{"compound": "CoCr(BO3)2", "space_group": "No. 148", "method": "r2SCAN+U", "calculated least direct gap [eV]": 2.16}
{"compound": "Sb2OSeS", "space_group": "No. 2", "method": "HSE06+D3", "calculated least direct gap [eV]": 1.58, "calculated band gap with spin-orbit coupling [eV]": 1.51, "density [g/cm³]": 5.70, "energy above competing phases [meV/atom]": 10}
{"compound": "ordered LiZnIn0.5Ga0.5P2", "space_group": "No. 25", "method": "DFT-HSE06", "calculated least direct gap [eV]": 1.75, "density [g/cm³]": 4.04, "energy above competing phases [meV/atom]": 39}
{"compound": "Si2(CN2)N2", "space_group": "Aea2", "method": "PBE0", "calculated least direct gap [eV]": 6.61, "density [g/cm³]": 2.23}